Within PET-OMAD-S (machine-learned potential), rhombohedral ordered Ge1.5Si1.5N4 in R-3m is found to have a shear modulus (Hill average) of 207.3 GPa, a Young's modulus (Hill average) of 494.5 GPa, an elastic constant C11 of 585.1 GPa, an elastic constant C12 of 131.2 GPa, an elastic constant C13 of 88.76 GPa and an elastic constant C33 of 625.8 GPa.
Within WC, hexagonal La-Y-Rh-Sn compound LaYRh6Sn4 in P6/mmm (remark: doubtful) is found to have a density of states within about 0.4 eV of the Fermi level of 0.382 states/eV per atom.
Within SevenNet-0 (machine-learned potential), cubic perovskite RbCuF3 is found to have a volume of 14 Å³ per atom.
MgAlCH in P4/mmm (-1.5% uniaxial strain along [110]) was studied in DFT (PBE), where its density of states within about 0.2 eV of the Fermi level equals 0.105 states/eV per atom.
trigonal indium gallium aluminum antimonide InGaAlSb3 in P3m1 (+2.4% uniaxial strain along [11-20]) was studied in MACE-MPA-0 (machine-learned potential), where its energy relative to the unstrained cell equals 3.238 meV/atom and its uniaxial stress, positive in tension equals 1.339 GPa.
Within PBE+D3(BJ), monoclinic NiPS3 in C2/m (-1% uniaxial strain along [100]) is found to have a magnetic moment of 0.0 μB per atom.
W2S3Se in Cm (+1% biaxial strain in the (100) plane) was studied in PBE0, where its calculated band gap equals 2.0 eV.
YAlO3 in Pnma (+2% uniaxial strain along [001]) was studied in HSE06@PBE, where its calculated band gap equals 7.5 eV.
Within PBE+D3(BJ), HfTi3S7Se in P3m1 (at 4.5 GPa) is found to have a density of states within about 0.4 eV of the Fermi level of 0.215 states/eV per atom.
Within DFT (PBE), orthorhombic silver copper tin phosphide Ag3Cu3SnP in Pmm2 is found to have a volume of 16 Å³ per atom.
Within PBEsol+SOC, trigonal platinum zinc antimonide PtZnSb2 in P-3m1 is found to have a density of states at the Fermi level of 0.414 states/eV per atom and a mean Fermi velocity of 5.917 10⁵ m/s.
hexagonal GaCN2 in P63/mmc was studied in DFT (PBEsol), where its lattice constant a equals 3.220 Å, its lattice constant c equals 9.591 Å, its density equals 4.233 g/cm³ and its mean distance to the nearest neighbour equals 1.484 Å.